the protonolysis reaction Hf(NH$_2$)$_3$F(g) + NH$_3$(g) → Hf(NH$_2$)$_4$(g) + HF(g) was studied in collision-limit rate theory on ωB97M-V//ωB97X-D3(BJ) (remark: this method missed its lab check on rates; no saddle was found, and the real rate may be far lower), where its log10 of an upper limit on the reaction probability per collision at 100 °C in the high-pressure limit equals -17.2, its log10 of an upper limit on the reaction probability per collision at 200 °C in the high-pressure limit equals -13.6, its log10 of an upper limit on the reaction probability per collision at 300 °C in the high-pressure limit equals -11.2 and its log10 of an upper limit on the reaction probability per collision at 400 °C in the high-pressure limit equals -9.5.